DFT results

A (221) slab of NdMn4Si2 [P4_2/mnm, tetragonal] was studied in r²SCAN, where its E_surf equals 1.5 J m-2.

The (21-30) surface of NaPO3NH3 [P63] was studied in r²SCAN, where its E_surf equals 0.7 J m-2.

A (001) slab of Sr5Ca3Si4 [Pm, monoclinic] was studied in r²SCAN, where its E_surf equals 0.6 J m-2.

Within r²SCAN, the (10-12) surface of Ta6Ga5 [P63/mmc] is found to have an E_surf of 2.3 J m-2.

The (301) surface of Hf3Sn2 [P4/mbm] was studied in r²SCAN, where its E_surf equals 1.4 J m-2.

Within r²SCAN, a (101) slab of Ag16CdB15Se32 [I-4, tetragonal] (remark: perhaps lowered by a distortion) is found to have an E_surf of 0.3 J m-2.

Within r²SCAN+rVV10, a (11-22) slab of Ti5AgSn3 [P6_3/mcm, hexagonal] is found to have an E_surf of 1.6 J m-2.

Within GGA-PBEsol, a (130) slab of Y4CdS2 [Cmcm, orthorhombic] is found to have an E_surf of 0.9 J m-2.